{"formula": "HfCr2Al5", "sg": "C2/m", "case": "point defect Y_Hf, sublattice concentration 1/4", "xc": "PBEsol", "remark": "doubtful", "density of states within about 0.4 eV of the Fermi energy [states/eV per atom]": 0.600, "spin polarisation of the electronic states near the Fermi level [%]": 1.44, "total spin moment m_s of the cell [μ_B]": 0.171, "maximum spin magnetic moment on a single atom [μ_B]": 2.054}
{"formula": "ScCu4Sn", "sg": "F-43m", "case": "point defect Co_Cu, sublattice concentration 1/16", "xc": "SevenNet-l3i5 (machine-learned potential)", "substitutional energy [eV]": -0.07}
{"formula": "ordered Ge0.125Si0.875", "sg": "R-3m", "case": "point defect As_Si (next to 6 Si), sublattice concentration 1/28", "xc": "MS0", "density of states within about 0.4 eV of the Fermi energy [states/eV per atom]": 0.431}
{"formula": "MgYRh", "sg": "Pnma", "case": "(010)-oriented surface, d_slab = 8.1 Å", "xc": "PBEsol", "vacuum work function [eV]": 3.42}